Simulation summary

Crystal & Case & Functional & Remark & Initial-state ΔBE(O 1s) vs. the O mean in the defect-free film [eV] & O 1s binding energy shift in the initial-state approximation, relative to the same atom without the defect [eV] \\
\hline
low-density amorphous InGaZnO$_{4}$ (4.75 g/cm³) & O atom (bonded to 2 In and 1 Ga; 2.95 Å from the defect) at interstitial H (charge +1; as a hydroxyl; nearest metals In at 2.5 Å, In at 2.5 Å, Zn at 2.6 Å, In at 2.7 Å and In at 2.7 Å) & r²SCAN & not checked against measurements; a learned potential made the glass; without the cell's charged background, about 0.2 eV higher per unit of positive charge; with the core hole its sign may differ & 0.31 & 0.28 \\